DFT results

tetragonal Ba₂NbSnO₆ in No. 87
functional: TPSS
calculated energy gap: 0.00 eV

tetragonal YScInN₃ in No. 107, -3% equibiaxial strain in (100), other strain components zero
functional: DFT (PBE)
calculated energy gap: 0.52 eV

cubic SnHfO₄ in No. 216
functional: DFT (PBEsol)
calculated energy gap: 3.82 eV

tetragonal ZrOS in No. 129, (001) biaxial strain, ε = -0.75%
functional: GW (G₀W₀@PBE)
calculated energy gap: 1.57 eV